Computed values

crystal, space group, theory, remark, result
ZnCdHg2SeTe3, Pmm2, Stillinger-Weber (force field), -, shear modulus (VRH average) 19.17 GPa; VRH-averaged elastic modulus E 50.94 GPa; highest zone-center phonon frequency of the computed cell 290.0 1/cm; alloy formation enthalpy from the Pmm2 parent compounds Cd2Hg2SeTe3 and Zn2Hg2SeTe3 12.46 meV/atom; Hill-averaged Poisson ratio 0.328; v_L (polycrystal) 3.270 km s⁻¹
ScTiPd2, "P4/mmm, tetragonal", PET-OMat-S (machine-learned potential), -, shear modulus (VRH average) 30.93 GPa; VRH-averaged elastic modulus E 85.50 GPa; elastic tensor component C11 144.0 GPa; elastic tensor component C12 110.5 GPa; elastic tensor component C13 108.5 GPa; elastic tensor component C33 144.6 GPa
Ti5Ta, P-62m, HISS, doubtful: the cell is unstable against strain in DFT, shear modulus (VRH average) 50.65 GPa; VRH-averaged elastic modulus E 136.3 GPa; elastic tensor component C11 209.8 GPa; elastic tensor component C12 151.2 GPa; elastic tensor component C13 75.39 GPa; elastic tensor component C33 302.1 GPa
Zr2RuZn2, "I4/mmm, tetragonal", PET-OMat-S (machine-learned potential), -, shear modulus (VRH average) 33.08 GPa; VRH-averaged elastic modulus E 90.30 GPa; elastic tensor component C11 183.2 GPa; elastic tensor component C12 97.27 GPa; elastic tensor component C13 77.03 GPa; elastic tensor component C33 146.0 GPa
LiPtGa2, "Fm-3m, cubic", PET-OMAD-S (machine-learned potential), -, shear modulus (VRH average) 21.73 GPa; VRH-averaged elastic modulus E 61.20 GPa; elastic tensor component C11 113.0 GPa; elastic tensor component C12 110.2 GPa; elastic tensor component C44 65.64 GPa; Hill-averaged Poisson ratio 0.408
Rb2NaTa3O9, "P-3m1, trigonal", MACE-MPA-0 (machine-learned potential), -, shear modulus (VRH average) 113.7 GPa; VRH-averaged elastic modulus E 281.5 GPa; elastic tensor component C11 326.8 GPa; elastic tensor component C12 98.42 GPa; elastic tensor component C13 114.1 GPa; elastic tensor component C33 307.7 GPa
In2Al2AsBi3, "P3m1, trigonal", PET-MAD-S 1.6+D3(BJ) (machine-learned potential), -, shear modulus (VRH average) 21.66 GPa; VRH-averaged elastic modulus E 56.13 GPa; elastic tensor component C11 76.41 GPa; elastic tensor component C12 33.83 GPa; elastic tensor component C13 24.77 GPa; elastic tensor component C33 93.31 GPa
Hg8S3SeTe4, P3m1, DFT-PBEsol, -, shear modulus (VRH average) 12.57 GPa; VRH-averaged elastic modulus E 34.63 GPa; elastic tensor component C11 63.52 GPa; elastic tensor component C12 40.37 GPa; elastic tensor component C13 33.52 GPa; elastic tensor component C33 80.93 GPa
SrCuBi, "P-6m2, hexagonal", PET-OMat-S (machine-learned potential), -, shear modulus (VRH average) 23.65 GPa; VRH-averaged elastic modulus E 58.67 GPa; elastic tensor component C11 86.18 GPa; elastic tensor component C12 28.66 GPa; elastic tensor component C13 17.32 GPa; elastic tensor component C33 52.93 GPa
GaPOSe3, "P1, triclinic", DFT-PBEsol, -, shear modulus (VRH average) 15.56 GPa; VRH-averaged elastic modulus E 37.90 GPa; highest zone-center phonon frequency of the computed cell 929.5 1/cm; Hill-averaged Poisson ratio 0.218; v_L (polycrystal) 3.213 km s⁻¹; transverse sound velocity v_t of the polycrystalline aggregate 1.929 km s⁻¹
MgP2, "I4_122, tetragonal", PET-OMAD-S (machine-learned potential), -, shear modulus (VRH average) 20.84 GPa; VRH-averaged elastic modulus E 54.32 GPa; elastic tensor component C11 53.50 GPa; elastic tensor component C12 40.63 GPa; elastic tensor component C13 35.14 GPa; elastic tensor component C33 93.18 GPa
Ca3ZnO4, "Cmmm, orthorhombic", DFT-PBEsol, -, shear modulus (VRH average) 57.00 GPa; VRH-averaged elastic modulus E 148.3 GPa; Hill-averaged Poisson ratio 0.301; v_L (polycrystal) 6.983 km s⁻¹; transverse sound velocity v_t of the polycrystalline aggregate 3.724 km s⁻¹
CsGaPH, "P3m1, trigonal", PET-MAD-S 1.6 (machine-learned potential), -, shear modulus (VRH average) 22.50 GPa; VRH-averaged elastic modulus E 56.64 GPa; elastic tensor component C11 83.70 GPa; elastic tensor component C12 19.16 GPa; elastic tensor component C13 28.17 GPa; elastic tensor component C33 44.71 GPa
Sr2Zn3O5, "Immm, orthorhombic", rigid-ion Morse (force field), -, shear modulus (VRH average) 57.81 GPa; VRH-averaged elastic modulus E 148.1 GPa; Hill-averaged Poisson ratio 0.281; v_L (polycrystal) 5.690 km s⁻¹; transverse sound velocity v_t of the polycrystalline aggregate 3.140 km s⁻¹; elastic-constant Debye temperature T_D 445.5 K
HgPb3S3Se, Pmmm, PET-OMAD-S (machine-learned potential), -, shear modulus (VRH average) 19.69 GPa; VRH-averaged elastic modulus E 52.90 GPa; Hill-averaged Poisson ratio 0.344; v_L (polycrystal) 3.159 km s⁻¹; transverse sound velocity v_t of the polycrystalline aggregate 1.542 km s⁻¹; elastic-constant Debye temperature T_D 176.4 K
Ga5As4Sb, I-4m2, PET-OMAD-S (machine-learned potential), -, shear modulus (VRH average) 35.50 GPa; VRH-averaged elastic modulus E 88.70 GPa; elastic tensor component C11 113.2 GPa; elastic tensor component C12 20.91 GPa; elastic tensor component C13 42.85 GPa; elastic tensor component C33 90.83 GPa